Au4 La1 Pd6 Sr1 (Immm) by AM05 -> formation energy referenced to the P6/mmm phases of SrPd3Au2 and LaPd3Au2 -4.943 meV atom⁻¹